Calculated properties

Q: What does ωB97X-D3(BJ) give for gaseous Zr(OMe)⁺ (triplet, cation of: methoxozirconium)?
A: The d(Zr–O) is 1.816 angstrom.

Q: What does B3LYP-D4/C-PCM give for the third transition state in the aqueous cleavage of the Zr-O bond of ZrF3-OZr(OH)3 (a cluster model of ZrO2) by HF with H3O⁺ (3 further explicit waters, etchant at 1 mol/L, its parts already together, a path on which the metal first binds the new group; at this point: Zr-O breaks)?
A: The r(Zr–O_leaving) is 3.040 angstrom and the imaginary frequency magnitude is 100 cm^-1.